First-principles data

rhombohedral GeSb2Te4 (10-11) surface (R-3m), 7.3 Å thick layer
functional: r2SCAN meta-GGA
work function: 4.6 eV

tetragonal GaBaSbF (P4/nmm)
functional: r2SCAN+SOC
enthalpy of formation: -1.9 eV per atom